r2SCAN run on tetragonal ZrTiCN(110) [P4/mmm, #123], film thickness 6.7 Å finished: specific surface energy = 1.3 J/m2
vdW-DF-cx run on W [Im-3m], (110) surface, 6.7 Å film (remark: doubtful: it includes the strain energy of another functional's geometry) finished: specific surface energy = 3.9 J/m2 [experimental value: W (Im-3m): mean surface energy = 2.9 J/m² (crystal-vapor)]
PET-OMAD-S (machine-learned potential) run on trigonal In3P2As(11-20) [P3m1, #156], film thickness 6.4 Å finished: specific surface energy = 0.7 J/m2
PBE run on beta-LiAl [Fd-3m], (110) surface, 6.7 Å film finished: specific surface energy = 0.7 J/m2
rSCAN run on rhombohedral Ge2SiC(11-20) [R3m, #160], film thickness 3.5 Å (remark: doubtful: it includes the strain energy of another functional's geometry) finished: specific surface energy = 0.8 J/m2
PBEsol run on monoclinic PdCoSi2(001) [P2_1, #4], film thickness 13.8 Å finished: specific surface energy = 1.5 J/m2
PBE+D3 run on rhombohedral AlGaO3(0001) [R-3, #148], film thickness 8.9 Å (remark: doubtful: it includes the strain energy of another functional's geometry) finished: specific surface energy = 1.7 J/m2
PBE run on rock-salt PbSe [Fm-3m], (001) surface, 12.2 Å film (remark: doubtful: it includes the strain energy of another functional's geometry) finished: specific surface energy = 0.2 J/m2
PET-OMat-S (machine-learned potential) run on B1 germanium carbide(001), film thickness 19.5 Å finished: specific surface energy = 0.7 J/m2
PBE run on HfTiO4 [P2/c], (001) surface, 10.1 Å film (remark: doubtful: it includes the strain energy of another functional's geometry) finished: specific surface energy = 1.0 J/m2
PBEsol run on orthorhombic VTa(100) [Cmmm, #65], film thickness 9.7 Å (remark: doubtful: it includes the strain energy of another functional's geometry) finished: specific surface energy = 2.6 J/m2
MACE-MPA-0 (machine-learned potential) run on antifluorite dilithium selenide(110) [Fm-3m, #225], film thickness 12.8 Å finished: specific surface energy = 0.4 J/m2
MACE-MPA-0 (machine-learned potential) run on tetragonal GaIn4PAs4(100) [I-4m2, #119], film thickness 4.2 Å finished: specific surface energy = 0.4 J/m2
PBE run on C49 zirconium disilicide(001), film thickness 7.3 Å (remark: doubtful: it includes the strain energy of another functional's geometry) finished: specific surface energy = 1.5 J/m2
PBE run on orthorhombic Ag2Pd(001) [Immm, #71], film thickness 8.6 Å finished: specific surface energy = 1.0 J/m2
PBEsol run on trigonal tellurium(0001) [P3_121, #152], film thickness 9.9 Å finished: specific surface energy = 0.5 J/m2
LDA run on brookite titanium(IV) oxide(010) [Pbca, #61], film thickness 13.8 Å (remark: doubtful: it includes the strain energy of another functional's geometry) finished: specific surface energy = 1.2 J/m2 [experimental value: TiO2 (brookite, Pbca): mean surface energy = 1 J/m² (calorimetry)]
PBEsol run on tetragonal Sc2Se2Te(100) [I-4m2, #119], film thickness 8.2 Å finished: specific surface energy = 0.4 J/m2
PET-OMat-S (machine-learned potential) run on trigonal Hg3SeTe2(11-20) [P3m1, #156], film thickness 4.5 Å finished: specific surface energy = 0.1 J/m2
PBE run on trigonal GaInNSb(11-20) [P3m1, #156], film thickness 5.8 Å (remark: doubtful: it includes the strain energy of another functional's geometry) finished: specific surface energy = 0.3 J/m2
LDA run on AlMoB MAB phase(001), film thickness 7.7 Å (remark: doubtful: it includes the strain energy of another functional's geometry) finished: specific surface energy = 3.2 J/m2
r2SCAN run on monoclinic Al4As3Sb(010) [Cm, #8], film thickness 6.2 Å finished: specific surface energy = 0.8 J/m2
PET-MAD-S 1.6 (machine-learned potential) run on rhombohedral Ga2CaSb2(11-20) [R-3m, #166], film thickness 8.7 Å finished: specific surface energy = 0.7 J/m2
PBE run on monoclinic Ag2Li(001) [P2/m, #10], film thickness 6.7 Å (remark: doubtful: it includes the strain energy of another functional's geometry) finished: specific surface energy = 0.8 J/m2
r2SCAN run on VC [P-6m2], (11-20) surface, 5.6 Å film (remark: doubtful: it includes the strain energy of another functional's geometry) finished: specific surface energy = 2.8 J/m2 [experimental value: VC (Fm-3m): mean surface energy = 1.35 J/m²]
PBEsol run on monoclinic NaO3Cl(001) [P2_1/m, #11], film thickness 18.7 Å finished: specific surface energy = 0.1 J/m2
SevenNet-l3i5 (machine-learned potential) run on ilmenite magnesium titanium trioxide(0001), film thickness 9.4 Å finished: specific surface energy = 1.6 J/m2
MACE-MPA-0 (machine-learned potential) run on W5Mo2 [Fmmm], (100) surface, 7.9 Å film finished: specific surface energy = 3.8 J/m2
LDA run on rhombohedral HgCdSTe(11-20) [R3m, #160], film thickness 6.6 Å (remark: doubtful: it includes the strain energy of another functional's geometry) finished: specific surface energy = 0.3 J/m2
PET-OMAD-S (machine-learned potential) run on rhombohedral AlScN2(11-20) [R3m, #160], film thickness 8.2 Å finished: specific surface energy = 1.5 J/m2
r2SCAN run on trigonal Zr3C2N(10-10) [P-31m, #162], film thickness 4.9 Å (remark: doubtful: it includes the strain energy of another functional's geometry) finished: specific surface energy = 2.9 J/m2
r2SCAN+D3(BJ)-ATM run on cubic dicesium tin hexaiodide(111) [Fm-3m, #225], film thickness 13.3 Å (remark: doubtful: it includes the strain energy of another functional's geometry) finished: specific surface energy = 0.1 J/m2